Computed values

We ran SevenNet-l3i5 (machine-learned potential) on IrCuO4 (space group #65) and found that its volume is 10.7 Å³ per atom.
We ran r²SCAN on Bi2TaPO8 (space group #13) and found that its volume is 14.4 Å³ per atom.
We ran BLYP on Mg2Cu2Si3 (space group C2/m) and found that its density of states within about 0.2 eV of the Fermi level is 0.281 states/eV per atom.
We ran GGA-PBEsol on LaIr2Zn2 (space group #139) and found that its density of states within about 0.2 eV of the Fermi level is 0.447 states/eV per atom.